Calculated properties

1. Pd2Si [#189], Pt diffusion by exchange with a vacancy, substituting for Pd, as a complex with a vacant Pd site: optB86b-vdW on r2SCAN geometries (remark: not checked against measurements; activation energies built on it missed their lab check) E_m along [001] 1.14 eV, upper bound on the 3D migration barrier 1.39 eV, energy of the highest solute–vacancy exchange transition state above the lowest-energy solute–vacancy pair 1.00 eV
2. amorphous In-Ga oxide (In:Ga = 2:1), O atom (neighbours In at 2.03 Å (which has 5 O), In at 2.07 Å (6 O), In at 2.10 Å (6 O)), defect-free, quenched sample 4, 1 eV broadening, energy scale calibrated to ZnO's measured peak: r2SCAN with a full core hole (remark: such values missed their lab check; a learned potential made the glass) O K-edge XANES onset energy at σ = 0.25 Mb 531.41 eV, O K-edge XAS intensity-weighted average energy (IWAE, 528–548 eV) 538.31 eV, O K-edge XAS peak position (1st of 3 peaks) 532.8 eV, O K-edge absorption peak energy (2nd of 3 peaks) 539.3 eV, oxygen K-edge NEXAFS peak position (3rd peak out of 3) 541.0 eV
3. the aqueous cleavage of the Si-O bond of Si(OH)3-OH by H2PO4⁻, 3 further explicit waters, etchant at 1 mol/L, associative path: ωB97M-V/C-PCM//B3LYP-D4 (remark: this method missed its lab check; the change with temperature is unreliable) lg(k/s⁻¹) per bond from Eyring theory at 160 °C and c(etchant) = 1 mol/L 2.7
4. the reaction SiH4* → SiH3* + H* on Ni/Si-terminated NiSi(111) precovered with 8.6 CO per nm², 1.16 nm² cell: harmonic transition-state theory on rev-vdW-DF2 (remark: this method missed its lab check on clean surfaces' barriers; the surface itself rearranges; the layer rearranges into a higher form than its reference, and a lower one may exist; the barrier may be too low, as DFT didn't follow the whole path) log10(k_f/s⁻¹) at 200 °C -0.8, log10(k_f/s⁻¹) at 300 °C 1.3, log10(k_f/s⁻¹) at 400 °C 2.8, common logarithm of the rate constant of the back reaction in s⁻¹ per site, at 300 °C and unit coverages -1.5, base-10 logarithm of the reaction probability per incident gas molecule at 300 °C, if not blocked by the layer -10.8
5. α-cristobalite SiO2(101) slab bearing 4.9 single silanols (≡Si-OH) per square nanometer of surface, band of the Si-O stretch of OH bonded to Si (mixed with the motion of the slab's own bonds; bend of OH bonded to Si; the lower in wavenumber of 2 such; one mode per cell) at the reacting site after the step O-HfI3* + H → O-HfI2* + HI (earlier: HfI4 binds at O-H and loses I as HI), 1.6 nm² per periodic cell: r2SCAN+rVV10 (remark: the product may have lower forms; less sure, as it couples to atoms that were held) relative weight of the specified vibration in the band 61 %
6. GaP:Zn (F-43m, N_Zn = 3.9×10²⁰ cm⁻³, 1.56% of Ga sites), periodic charge-neutral doping, pristine r2SCAN lattice constants, SOC not included: TASK on r2SCAN geometries (remark: not checked against measurements) position of the L conduction-band minimum relative to E_c before doping 0.232 eV, Δ(E_L − E_c) of the L conduction valley on doping -0.003 eV, energy of the Γ valley above the CBM (undoped) 0.797 eV, Gamma-valley energy shift with respect to the CB edge due to doping -0.017 eV
7. wurtzite AlN with 6.25% Mg and 2.08% W on the cation sublattice, unstressed, one Al44Mg3WN48 SQS, uniform polarity inversion across the flat-layer hexagonal state: r2SCAN (remark: the same calculation in r2SCAN+rVV10 missed its lab check; real films switch at far lower fields) forward intrinsic coercive field (maximum-slope estimate from the switching path) 26.2 MV/cm, intrinsic coercive field from max. dE/dP along the path, backward switching 27.6 MV/cm
8. HfZrO4 [Pc], Ga on Hf's site next to Sc on Hf's site, polar orthorhombic phase, Hf and Zr in alternate (001) planes, charge -1, spin 1/2, about C1 symmetry, nucleus: Hf with 7 O at 2.03 to 2.31 Å, 4.7 Å from the atom with the most spin: HSE06 (remark: this charge is never the stable one) spin density integrated over the atom's Voronoi cell 0.001 electrons
9. PH* dissociation to H* and P* on the Rh(100) surface: RPBE//rev-vdW-DF2 (remark: the saddle is mainly another motion than the bond's breaking) activation energy from the adsorbed reactant 0.62 eV
10. Ni at the Σ11 (332)[1-10] symmetric tilt grain boundary in bcc Mo, solute coverage of one atom per 0.93 nm²: r2SCAN (remark: this method missed its lab check) lowest segregation energy, referenced to a substitutional site in bulk Mo (negative values favour segregation) -1.54 eV
11. HfO4Si [#141], (V_O + N_O) complex, q = +3, point group C1: RPBE at r2SCAN's lattice bond length r(N–O) in the defect centre 1.565 Å
12. Mn adatom at a close-packed Ta(110) step: r2SCAN+rVV10 (remark: functionals disagree on its spin; the slab's magnetism may be an artefact) total-energy difference, adatom at the base of the step minus adatom on the terrace -0.596 eV
13. the reaction Ru(C2H5)Cp(CO)2* → Ru(C2H5)(CO)2* + (Cp)* on Ru(0001) precovered with 1.9 (Cp) per nm², 1.59 nm² cell: r2SCAN+rVV10//rev-vdW-DF2 (remark: the same calculation in rev-vdW-DF2 missed its lab check on clean surfaces' barriers; DFT didn't follow the whole path; the clean surface's value is doubtful; it binds differently on the clean surface) change in transition-state energy from the clean surface, with both energies relative to the gas 0.26 eV
14. gaseous AlCl2(OH), name: dichloro(hydroxo)aluminium: G0W0@ωB97X-D3(BJ)//ωB97X-D3(BJ) (remark: not checked against measurements) electron binding energy of occupied level 8, numbered downward from the highest with degenerate levels taken together 15.2 eV, electron binding energy of occupied level 9, numbered downward from the highest with degenerate levels taken together 18.1 eV, electron binding energy of occupied level 10, numbered downward from the highest with degenerate levels taken together 25.4 eV, electron binding energy of occupied level 11, numbered downward from the highest with degenerate levels taken together 31.4 eV
15. Al2MgO4 spinel, W_Al: HSE06 E_ZPL (hole capture, initial charge 0) 4.04 eV, reorganisation energy λ for hole capture by a centre of charge 0 1.15 eV, average phonon energy for hole capture in charge state 0 83 meV, lower bound on the HR factor for hole capture at charge 0 13.8, classical barrier for nonradiative hole capture in charge state 0 1.82 eV, luminescence band maximum for radiative capture of a hole by the defect with charge 0 2.89 eV
16. amorphous In-Zn-O with In:Zn = 5:1, In atom (with a share of the trapped electrons; neighbours O at 2.16, 2.26, 2.28 and 2.29 Å; nearest metal In at 2.86 Å; 1.73 Å from the defect) at an O vacancy with one H 2.1 Å away (charge -1; as H on metal; the missing O was bonded to 3 In; the metals nearest to the vacant site are In at 1.7 Å, In at 1.8 Å, In at 2.2 Å, In at 3.6 Å and In at 3.9 Å): r2SCAN ΔSCF (remark: not checked against measurements; a learned potential made the glass; the structure isn't a minimum in HSE06; metals trap two of the electrons, and in HSE06 such forms are almost never as stable as charge +1; without the cell's charged background, about 0.2 eV higher per unit of positive charge) In 3d BE shift vs. mean In BE of the defect-free film 0.09 eV
17. monoclinic HfO2, (V_O + V_Hf) complex, oxygen site having 3 hafnium neighbours, mean distance 2.08 Å, excess of spin-up over spin-down worth 0 μB at charge -2 and 1 μB at charge -3, charge -3 relaxed to a metastable form: r2SCAN (remark: the host also self-traps holes; such energies were too low in their lab check) vertical PL energy, valence band hole captured by the defect at q = -3 3.01 eV
18. WBr5 + H2O2 → W(OOH)Br4 + HBr (gas-phase protonolysis): ωB97X-D3(BJ) entropy change of the reaction at 298 K and 1 bar -19.3 J/(mol K), zero-point energy difference (products minus reactants) -8.4 kJ/mol
19. wurtzite GaN [P63mc], Sc on Ga's site next to a vacancy of Ga, charge 0, spin 3/2, about Cs symmetry, nucleus: Ga with 4 N at 1.93 to 1.95 Å, 1.93 Å from the atom with the most spin, mean of 2 alike: DD-PBE0 on HSE06 geometries (remark: the isotropic part lacks core polarization) A_iso(⁶⁹Ga) -31.9 MHz, dipolar hyperfine coupling T(⁶⁹Ga) (A∥ = A_iso + 2T) 0.24 MHz
20. alpha-Al2O3, (Cl_O + Cl_O) complex, charge +1, spin 1/2, about C1 symmetry, nucleus: O with 4 Al at 1.87 to 1.97 Å, 2.61 Å from the atom with the most spin: r2SCAN on HSE06 geometries (remark: this charge is never the stable one; in a test radical the isotropic part was over 25% off the all-electron value) ¹⁷O isotropic hyperfine coupling constant -126 MHz, ¹⁷O anisotropic hfi parameter (A∥ − a)/2 -12.1 MHz
21. H-terminated Ge(111) surface, one H atop each top Ge atom, after Br substitution of 4.8 H nm⁻², removal of one surface atom as GeBr4(g), 1.25 nm² slab cell: RPBE//r2SCAN+rVV10 (remark: not checked against measurements; an upper bound) ΔE_removal at the most favorable site found, with any ligands drawn from the surface 3.17 eV
22. amorphous phase of In-Ga-Zn-O with 2:1:3 cation stoichiometry, In atom (bonded to 5 O; to 6 O without the defect; 2.44 Å from the defect) at an O vacancy (charge +2; the missing O was bonded to 3 In and 1 Zn; nearest metals In at 2.3 Å, In at 2.3 Å, In at 2.4 Å, Zn at 2.8 Å and Zn at 3.3 Å): r2SCAN (remark: such values missed their lab check, which had only other elements; a learned potential made the glass) quadrupole coupling constant C_Q of ¹¹⁵In 215 MHz, electric-field-gradient (EFG) asymmetry η 0.44
23. amorphous phase of In-Ga-Zn-O with 1:4:1 cation stoichiometry, O atom (neighbours Ga at 1.81 Å (which has 4 O), Ga at 1.85 Å (4 O), Zn at 1.99 Å (5 O)), pristine, quenched model 1, 1 eV broadening, energies calibrated against the measured ZnO peak: LAK with a full core hole on r2SCAN geometries (remark: such values missed their lab check; a learned potential made the glass) O K-edge XANES onset energy at σ = 0.25 Mb 532.70 eV, O K-edge XAS intensity-weighted average energy (IWAE, 528–548 eV) 538.57 eV, O K-edge XAS peak position (1st of 3 peaks) 534.6 eV, O K-edge absorption peak energy (2nd of 3 peaks) 536.6 eV, oxygen K-edge NEXAFS peak position (3rd peak out of 3) 542.6 eV
24. H-covered 3C-SiC(001)-2×1, neutral N atom on C's site, 1.52 nm² cell: r2SCAN+rVV10 (remark: this method missed its lab check) ΔE_seg from layer 8 to layer 2 (negative values favour segregation) 0.26 eV, segregation energy from the eighth atomic layer to the fourth atomic layer (between the dimer rows) (negative if favourable) 0.17 eV, segregation energy from the eighth atomic layer to the fourth atomic layer (under a dimer row) (negative if favourable) 0.16 eV, E_seg(8→6) (negative = favourable) 0.11 eV